First-principles data

Hf-doped stepped Mo(321) (one dopant atom on the Mo site 4.0 Å below the surface) by BEEF-vdW on rescaled rev-vdW-DF2 geometries (remark: the same calculation in rev-vdW-DF2 missed its lab check on pure metals) → formation energy of substitutional Hf on the Mo site (referenced to the elemental solids) -0.42 eV